Simulation summary

| Formula | Space group | System | Method | Remark | Result |
|---|---|---|---|---|---|
| gaseous Hf(OMe)4(SMe2)⁺ | - | doublet, cation of: (dimethyl sulfide)tetramethoxohafnium | ωB97X-D3(BJ) | - | minimum center–ligand bond length r(Hf–O) 1.902 Å; maximum Hf–O distance (central atom to ligand) 2.042 Å; Hf–S separation 3.833 Å; smallest O–Hf–O bond angle 102 °; max. bond angle O-Hf-O 115 °; smallest angle between Hf–O and Hf–S bonds at the same Hf atom 31 ° |
| monoclinic ZrO2 | P21/c | Au on Zr's site, charge -2, spin 1/2, about C1 symmetry, nucleus: Zr with 7 O at 2.00 to 2.28 Å, 3.67 Å from the atom with the most spin | HSE06 | hardly checked against measurements for such a metal; the isotropic part lacks core polarization | ⁹¹Zr dipolar hyperfine term T (A∥ = a_iso + 2T) -0.89 MHz |
| diamond cubic Si | Fd-3m, no. 227 | substitutional sulfur dopant adjacent to a substitutional zinc dopant (SSi–ZnSi), charge +1, spin 1/2, about Cs symmetry, nucleus: Si with 3 Si at 2.33 to 2.35 Å and 1 Zn at 2.34 Å, 3.97 Å from the atom with the most spin | DD-PBE0 on HSE06 geometries | probably depends on the cell's size; rough, as it's sensitive to the k-mesh; the isotropic part lacks core polarization | ²⁹Si isotropic hf coupling (Axx + Ayy + Azz)/3 8.19 MHz; ²⁹Si anisotropic hyperfine parameter b (with A∥ = a + 2b) -1.35 MHz |
| SiO2 layer on the 4H-SiC(11-20) surface | - | C atom (bonded to 3 Si at 1.77 to 1.78 Å; 2.1 Å from the defect's centre; 5.1 Å into the 4H-SiC from the interface) at a Si vacancy (charge -3; spin moment 1 μB; 6.8 Å into the 4H-SiC from the interface) in a stack | HSE06 | one small model of the interface | C IAO charge (ground state) -1.19 e |
| wurtzite Al0.75Sc0.25N with Zr on 6.25% of the cation sites and compensating vacancies on 2.08% of the cation sites | - | (0001) film at 0% biaxial strain, one quasi-random Al32Sc12Zr3N48 cell, uniform polarization reversal through the layered hexagonal structure | LDA | the same calculation in r2SCAN+rVV10 missed its lab check; real films switch at far lower fields | forward-switching intrinsic Ec, from the steepest gradient of the energy–polarization path 17.1 MV/cm; theoretical intrinsic coercivity from the steepest slope of the polarization-reversal path, backward 16.5 MV/cm |
| amorphous phase of In-Ga-Zn-O with 3:2:1 cation stoichiometry | - | O atom (bonded to 2 In and 2 Ga; 3.29 Å from the defect) at interstitial H (charge -1; as H on metal; nearest metals In at 1.8 Å, In at 2.2 Å, Ga at 3.0 Å, Zn at 3.6 Å and In at 3.7 Å) | HSE06 on r2SCAN geometries | such values missed their lab check; a learned potential made the glass; usually not the lowest form at this charge; includes a lasting rearrangement of the glass | ¹⁷O QCC (C_Q) 3.47 MHz |
| amorphous phase of In-Ga-Zn-O with 1:4:1 cation stoichiometry | - | In atom (with a share of the trapped electrons; neighbours O at 2.22, 2.31, 2.32 and 2.45 Å; nearest metal In at 2.84 Å; 3.53 Å from the defect) at interstitial H (charge -1; as a hydroxyl; nearest metals Zn at 2.7 Å, In at 2.7 Å, In at 3.1 Å, Zn at 3.2 Å and Ga at 3.3 Å) | r2SCAN ΔSCF | not checked against measurements; a learned potential made the glass; metals trap two of the electrons, and in HSE06 such forms are almost never as stable as charge +1; without the cell's charged background, about 0.2 eV higher per unit of positive charge | In 3d core-level binding energy shift relative to the In average in the defect-free film -0.10 eV |
| zinc-blende GaP | F-43m | O on P's site next to a vacancy of Ga, charge 0, spin 1, about C3v symmetry, nucleus: Ga with 4 P at 2.36 to 2.37 Å, 4.6 Å from the atom with the most spin, mean of 6 alike | PBEsol on HSE06 geometries | - | Voronoi spin population of the atom 0.000 electrons |
| ZnTe (F-43m) at a substitutional P doping level of 2.8×10²⁰ cm⁻³ (Te-site dopant fraction x = 1.56%) | - | periodic doping, neutral charge state, lattice vectors held at pristine r2SCAN+rVV10 values, SOC off | LAK on r2SCAN geometries | the same calculation in HSE06 missed its lab check | calculated band gap change of the undoped host at the same hole concentration in a jellium background 0.001 eV; increase in the optical gap ΔEg,opt (undoped host, equal hole density in jellium) 0.193 eV; optical effective mass of the undoped host with the same number of holes in a jellium background 0.518 m_0; bare plasma frequency ωp of the pristine host at equal hole density in a uniform neutralising background 0.860 eV |
| hydrogen-passivated Ge(100)-2×1 surface with a single H on every dimer atom | - | O atom (in HO3; bonded to 2 O) of reacted O3 (turned into HO3 (with H from the slab, on Ge)), θ = 0.78 nm⁻² | r2SCAN ΔSCF on r2SCAN+rVV10 geometries | not checked against measurements; other products may be lower | initial-state part of the O 1s shift (relative to O bonded to 2 O in gaseous O3) -5.21 eV |
| a bilayer of GaSe-type Ga2SSe (Se-Ga-Ga-S from the bottom) on GaS in AbbA CaaC stacking | - | sites lettered from the bottom, anions in capitals, strained to a common lattice | HSE06-D3(BJ) on r2SCAN+rVV10 geometries | not checked against measurements | ΔV (top vacuum − bottom vacuum) -199.1 mV |
| Me-amd adsorbed on Co/Si-terminated CoSi2(110) | - | Me-amd: N,N'-dimethylacetamidinate | rev-vdW-DF2 | this method missed its lab check | ΔE_form with CH4, NH3 and H2 gases as the energy reference 2.67 eV |
| reaction Al(CH3CH(CH2)CH3)Cl2* → Al(CH3CH(CH2)CH3)Cl* + Cl* on Al/Cu-terminated η2-CuAl(001) (axes b < c < a) | - | - | RPBE//rev-vdW-DF2 | - | activation energy from the adsorbed reactant 0.65 eV; transition-state energy relative to the gas-phase reactant -0.47 eV |
| Si/Ti-terminated Ti5Si3(0001) with adsorbed SiI4 | - | - | r2SCAN+rVV10//rev-vdW-DF2 | the same calculation in rev-vdW-DF2 missed its lab check on binding energies; run without spin, with rev-vdW-DF2's change with spin added; the program warned about an electronic state; some starts fell apart, so it may be short-lived | ΔG_ads (harmonic approximation, 200 °C, 10 Pa) -0.88 eV; ΔG_ads (harmonic approximation, 300 °C, 10 Pa) -0.62 eV; ΔG_ads (harmonic approximation, 400 °C, 10 Pa) -0.37 eV |
| LiNbO3-type TaLiO3 | - | niobium dopant on a tantalum site (NbTa) | r2SCAN | - | niobium Bader net charge at a total defect charge of +3 2.82 e; niobium Bader net charge at a total defect charge of 0 2.90 e; niobium Bader net charge at a total defect charge of -1 2.67 e |
| GeAsSe | Pnna, no. 52 | gold at an interstitial site (Au_i), chemical potentials referenced to the elemental phases | r2SCAN+rVV10 with HSE06 band edges | a lower state may be missing; not checked against measurements | formation energy (EF = Eg/2) 0.87 eV; most stable charge state with the Fermi level at midgap 1 e |
| CaF2 | Fm-3m, no. 225 | vacant calcium site (VCa), total magnetic moment 1 μB for q = -1 and 0 μB for q = -2 | DD-r2SCAN | - | (-/2-) thermodynamic transition level above the valence band edge 3.91 eV; (-/2-) thermodynamic transition level below the conduction band edge 8.85 eV |
| Ir(111) (clean) | - | band of the C-H stretch of CH bonded to two C and Ir (the lower in wavenumber of 2 such; one mode per cell) at the reacting site before the step C5H5* + H* → CpH (earlier: CpH dissociates at a bond to H), supercell cross-section 1.0 nm² | PBEsol | such values missed their lab check in r2SCAN+rVV10 | ν̃_harm 3048 cm^-1 |
| cubic diamond (C) | - | substitutional nickel dopant (NiC), +2 charge state, excluding phonon scattering by free carriers | r2SCAN + T-matrix and Boltzmann transport | this method missed its lab check on dopants that give free carriers; rough, as it's largely extrapolated to long waves | κph (T = 300 K, n_def = 1 × 10²¹ cm⁻³) 178 W/m·K |
| the reaction Rh(CH2CHCH2)(CO)2* → Rh(CO)2* + CH2CHCH2* on Rh(100) | - | - | harmonic transition-state theory on RPBE//rev-vdW-DF2 | it probably has a faster way to split | log10(kf/s⁻¹) at 200 °C 12.6; log10(kf/s⁻¹) at 300 °C 12.8; log10(kf/s⁻¹) at 400 °C 13.0; log10 of the backward rate constant in site⁻¹ s⁻¹ at 300 °C and unit coverages 7.8; log10 of the reaction probability per gas-surface collision at 300 °C 0.0 |
| polar orthorhombic (Pca21) Hf0.5Zr0.5O2 | - | (101) film, εxx = εyy = -1%, single SQS cell (Hf16Zr16O64), lowest unconstrained switching pathway found, 32 f.u. switched | HSE06 on r2SCAN+rVV10 geometries | - | calculated E_gap (at the transition state) 5.73 eV |
| tetragonal (P4mm) BaTiO3(001) sandwiched between short-circuited Pt(001) electrodes | - | 17-cation-plane film, TiO2-ended, fcc Pt epitaxially strained to the film, abrupt interfaces, one polar domain, outermost cation layer at the top interface 100 % Hf, positive bound charge at the top interface | spin-polarized r2SCAN+rVV10 on geometries relaxed without spin | the same calculation in HSE06 missed its lab check | EC − EF at the interface that the polarisation points away from 0.37 eV; electron injection barrier at the electrode to which the polarization points 0.62 eV; p-type Schottky barrier with polarisation pointing away from the interface 1.86 eV; p-type Schottky barrier with polarisation pointing towards the interface 1.61 eV |
| amorphous In-Ga oxide (In:Ga = 3:1) | - | In atom (bonded to 5 O; 2.83 Å from the defect) at an O vacancy holding one H (charge +1; as H on metal; the missing O was bonded to 3 In; nearest metals In at 2.2 Å, In at 2.5 Å, In at 2.6 Å, In at 2.8 Å and Ga at 3.0 Å) | r2SCAN | such values missed their lab check, which had only other elements; a learned potential made the glass | indium-115 quadrupolar coupling C_Q 203 MHz; quadrupolar asymmetry parameter ηQ 0.84 |
| short-circuited TiN(111)/ZrO2(001)/TiN(111) capacitor with a polar Pca2_1 film and Ti-terminated electrodes | - | 8 cation planes thick, rock-salt TiN strained to fit the film, abrupt single-domain model, polarization counted from cubic fluorite, with 1/2 O added and 1/2 H added for each outermost cation at its top interface | LDA on r2SCAN+rVV10 geometries | not checked against measurements | areal energy difference ΔE/A (polarised up minus polarised down) -0.27 J/m^2 |
| SiH3 adsorbed on Si-terminated IrSi(011) (axes b < a < c) precovered with 4.4 PF3 per nm² | - | cell cross-section 1.57 nm^2 | rev-vdW-DF2 | an adsorbed state may be short-lived | Bader charge on the adsorbate (net) 0.50 e; adsorbate-induced work function change -0.04 eV; largest harmonic frequency of the adsorbed species 2230 cm^-1 |
| Mo(211) slab, initially bare, with S surface coverage of 6.2 atoms per square nanometre | - | reaction H2S(g) → S(surface) + H2(g), 0.97 nm^2 surface supercell | rev-vdW-DF2//r2SCAN+rVV10 | r2SCAN+rVV10 missed its lab check; r2SCAN+rVV10's magnetism here may be an artefact | mean energy of reaction for building up this coverage from zero -2.75 eV |
| Ga-Zn-O in the amorphous phase (Ga:Zn at. ratio 2:1) | - | O atom (bonded to 3 Ga; 2.57 Å from the defect) at interstitial H (charge -1; as H on metal; nearest metals Ga at 1.6 Å, Ga at 2.0 Å, Ga at 2.5 Å, Ga at 3.1 Å and Zn at 3.4 Å) | LAK on r2SCAN geometries | such values missed their lab check; a learned potential made the glass; usually not the lowest form at this charge | ¹⁷O QCC (C_Q) 5.55 MHz |
| bare bixbyite In2O3(111) | - | ligand transfer O* + CF4 → O-CF3* + F*, which hands F to a top In atom (originally bonded to 5 O), 1.78 nm² cell | r2SCAN+rVV10 | the ligand ends on another atom | zero-point energy correction to the reaction energy, from separated reactants to product 0.01 eV |
| gas-phase reaction Ru(cyclo[CHCHCHCHN])(EtCp) + SiH(OSiH3)3 → RuH(cyclo[CHCHCHCHN]) + Si(OSiH3)3(cyclo[C(CH2CH3)CHCHCHCH]) | - | second reactant: a molecular model of a hydride; surface modeled: silica | transition-state theory with Eckart tunneling on PW6B95-D3(BJ)//ωB97X-D3(BJ) | not checked against measurements; in ωB97M-V at 300 °C it's limited by the products' separation, so only an upper bound | log10(k∞/cm³ molecule⁻¹ s⁻¹) at 100 °C -57.1; log10(k∞/cm³ molecule⁻¹ s⁻¹) at 200 °C -46.9; log10(k∞/cm³ molecule⁻¹ s⁻¹) at 300 °C -40.2; log10(k∞/cm³ molecule⁻¹ s⁻¹) at 400 °C -35.5 |
| hydroxylated (001) surface of monoclinic HfO2 with 7.6 bridging OH groups per nm² | - | gain peak (mostly the O-H stretch of weakly hydrogen-bonded OH bonded to two Hf) in the infrared difference spectrum (after less before, reacting groups only, field normal to the surface, 20 cm-1 line width) of the step O-H* + MoO2Cl2 → O-MoO2Cl* + HCl, supercell cross-section 1.1 nm² | r2SCAN+rVV10 | such values missed their lab check in r2SCAN+rVV10; the product may have lower forms | ν̃_harm 3734 cm^-1 |
| amorphous In-Ga-Zn oxide (In:Ga:Zn = 2:3:1) | - | O atom (neighbours Ga at 1.81 Å (which has 4 O), Ga at 1.85 Å (3 O), In at 2.24 Å (6 O); 3.26 Å from the defect) at an O vacancy (charge 0; the missing O was bonded to 1 In and 2 Ga; nearest metals Ga at 1.7 Å, Ga at 1.8 Å, In at 2.6 Å, In at 3.2 Å and Zn at 3.5 Å) | r2SCAN with half a core hole | such values missed their lab check; a learned potential made the glass | chemical shift of the O K absorption edge onset vs. the same atom with the defect absent -0.49 eV; O K-edge absorption centroid shift relative to the same atom without the defect 0.25 eV |
| α-quartz GeO2 | - | hafnium dopant on a germanium site adjacent to a vacant oxygen site (HfGe–VO), charge +1, spin 1/2, about C1 symmetry, nucleus: Ge with 4 O at 1.73 to 1.75 Å, 3.19 Å from the atom with the most spin | DD-PBE0 on HSE06 geometries | this charge is never the stable one; the isotropic part lacks core polarization | a_iso(⁷³Ge) -22.8 MHz; anisotropic ⁷³Ge hyperfine coupling constant b (A∥ = a + 2b) -1.13 MHz |